Crystal  Symmetry  Functional  Static dielectric constant  measured
zinc blende ZnS  F-43m, no. 216  GGA-PBEsol  9.0  static permittivity = 7.9 (sphalerite, above 1 MHz)